When In3GaSe4 (P3m1) (-0.5% biaxial strain in the (11-20) plane) is calculated with HSE06@PBE, the computed energy gap is 0.9 eV.